## monoclinic Ba4Mg4Si3Ge (space group Pm)
DFT-PBEsol results
bulk elastic modulus: 38 GPa

## tetragonal Nb3MoAl4 (space group I4mm)
DFT-r2SCAN results
bulk elastic modulus: 145 GPa